Computed values

At the DFT (PBEsol) level, triclinic FeN₄ (P1̄, No. 2) shows a total magnetic moment per atom of 0.02 μB per atom.

According to r2SCAN+rVV10, cubic FeRhCoSi (F4̄3m, No. 216) (uniaxial strain ε = +2% along [001]) has a total magnetic moment per atom of 1.40 μB per atom.

At the DFT-LDA level, OsHCl6 (C2/m) (at 2 GPa) shows a total magnetic moment per atom of 0.00 μB per atom.

At the DD-r2SCANH level, cubic Ba₂GdTaO₆ (Fm3̄m, No. 225) (using the Ba₂ScTaO₆ cell parameters) shows a total magnetic moment per atom of 0.70 μB per atom.

At the HISS level, tetragonal KCoO₂ (P4/nmm, No. 129) (remark: not the ground state) shows a total magnetic moment per atom of 1.00 μB per atom.

According to optB86b-vdW, tetragonal MnPb₂ (I4/mcm, No. 140) (shear strain of +4.5% between the [110] and [001] directions) has a total magnetic moment per atom of 0.00 μB per atom.

Measurements on MnAlGe (Cu2Sb type, P4/nmm) at ambient pressure find a saturation moment per atom of 0.567 μB. At the DFT-LDA level, Cu2Sb-type MnAlGe (P4/nmm, No. 129) (at 20 GPa) shows a total magnetic moment per atom of 0.61 μB per atom.

At the mBEEF level, hexagonal Gd₂O₂S shows a total magnetic moment per atom of 2.80 μB per atom.